First-principles data

Formula & Symmetry & Case & Functional & Remark & Result & observed \\
\hline
HoTiSi & No. 129 & - & GGA-PBE & - & energy of formation -0.66 eV per atom & - \\
CsRb$_2$PdF$_5$ & No. 127 & - & r2SCAN+rVV10 & - & volume 19.6 Å³ per atom & - \\
orthorhombic CsSnBr$_3$ & No. 62 & start: r²SCAN & G0W0 from r2SCAN & - & least direct gap by G0W0 from r2SCAN 1.85 eV; excess of the least direct gap over the band gap by G0W0 from r2SCAN 0.00 eV & - \\
SrCaF$_4$ & No. 129 & - & r²SCAN & - & energy of formation -4.20 eV per atom & - \\
orthorhombic ZnGeN$_2$ & No. 33 & - & r2SCANh & - & calculated least direct gap 3.13 eV; density 6.12 g/cm³; energy above competing phases -231 meV/atom & band gap 3.3 eV (orthorhombic) \\
double perovskite Cs2NaScCl6 & Fm-3m & - & r²SCAN & - & calculated band gap 4.39 eV & - \\
GdCuPb & No. 194 & - & r²SCAN & - & volume 23.0 Å³ per atom & - \\
GdWO$_4$Br & No. 12 & - & r2SCAN+rVV10 & the magnetic order is undecided & net moment 0.00 μB per atom & - \\